First-principles data

* an adatom of H on free-standing monolayer WS2 (2H) under 4% biaxial tension: rev-vdW-DF2 favoured charge state q for EF in the middle of the gap 1 e
* single Au atom adsorbed on a suspended 2H-MoSe₂ monolayer: HSE06 favoured charge state q for EF in the middle of the gap 0.00 e, most positive thermodynamically stable charge 1 e, most negative stable charge state -1 e
* selenium adatom on free-standing single-layer 1T-HfSe₂: HSE06 favoured charge state q for EF in the middle of the gap 0.00 e, unique stable charge state 0.00 e
* Ta on W's site in free-standing monolayer WSe2 (2H) under 2% biaxial tension: rev-vdW-DF2 favoured charge state q for EF in the middle of the gap -1 e